Calculated properties

formula, space group, case, theory, specific surface energy [J/m^2]
Ga2AlAs2Sb, I-4m2, "(100) surface, 6.3 Å film", DFT-PBE, 0.59
Ga2PSb(11-20), #156, slab thickness = 8.1 Å, DFT (LDA), 0.54